{"formula": "rhombohedral Br4 Ge1 Mg1", "sg": "R-3m", "xc": "hybrid DFT (HSE06)", "calculated band gap [eV]": 3.2}
{"formula": "Pd5P", "sg": "Cmcm", "xc": "DFT (r2SCAN)", "calculated band gap [eV]": 0.0}
{"formula": "monoclinic Ba1 C1 Cl1", "sg": "C2/m", "xc": "vdW-DF-cx", "calculated band gap [eV]": 3.6}
{"formula": "tetragonal ordered YOBr0.5Cl0.5", "sg": "P4mm", "xc": "HSE06+D3", "calculated band gap [eV]": 6.1}